Calculated properties

Calculations on hexagonal lithium zinc antimonide (space group P6₃mc, No. 186) with r2SCAN yield a frequency shift per unit pressure of the highest Gamma-point phonon of 5.74 cm⁻¹ per GPa, a Gruneisen parameter of the highest-frequency Gamma-point phonon of 1.12, a pressure slope dν/dP of the highest-wavenumber Raman band of 8.49 cm⁻¹ per GPa, a smallest zone-centre mode Grüneisen parameter γ_i (ω > 50 cm⁻¹) of 0.54, a bulk modulus B under hydrostatic conditions of 51 GPa and a frequency of the highest optical mode at q = 0 neglecting LO–TO splitting of 262 cm^-1.